Calculated properties

Task: estimate the DFT-PBE result for InGa2AlO6 (indium gallium aluminum oxide) (space group No. 8) (biaxial ε∥ = +1.5%, (100) plane).
Answer: maximum first-shell bond length around indium 2.250 Å and strain perpendicular to the (100) plane -1.795 %

Task: estimate the DFT-PBEsol result for In2GaP3 (indium gallium phosphide) (space group No. 44).
Answer: maximum first-shell bond length around indium 2.545 Å

Task: estimate the DFT-r2SCAN result for InGa3Al2N6 (space group Cm) (-1% uniaxial strain along [010]).
Answer: maximum first-shell bond length around indium 2.126 Å and mean ε_trans 0.244 %

Task: estimate the DFT-PBEsol result for InGaAl2O6 (indium gallium aluminum oxide) (space group No. 8) (-2% [100] uniaxial strain).
Answer: maximum first-shell bond length around indium 2.187 Å and mean ε_trans 0.557 %

Q: What does DFT-PBEsol give for In2GeSiO7 (space group No. 8) (-3% [100] uniaxial strain)?
A: The maximum first-shell bond length around indium is 2.282 Å and the mean ε_trans is 1.032 %.